Q: What does DFT-PBEsol give for KN$_3$ (potassium azide) [P4/mmm, no. 123]?
A: The harmonic average of the effective mass of holes over crystal directions is 1.947 m₀, the single-crystal elastic constant C11 is 40.23 GPa, the single-crystal elastic constant C12 is 5.58 GPa, the single-crystal elastic constant C13 is 10.93 GPa and the single-crystal elastic constant C33 is 93.84 GPa.

Q: What does MVS give for O$_4$PtSr$_2$ [Imma, no. 74]?
A: The harmonic average of the effective mass of holes over crystal directions is 1.795 m₀.

Task: estimate the DFT-r2SCAN result for Br$_2$Cs$_2$I$_4$S [I4/mmm, no. 139] (remark: doubtful).
Answer: harmonic average of the effective mass of holes over crystal directions 0.741 m₀

Task: estimate the DFT-r2SCAN result for Br$_6$Rb$_3$Y [R$\bar{3}$, no. 148] (remark: doubtful).
Answer: harmonic average of the effective mass of holes over crystal directions 5.242 m₀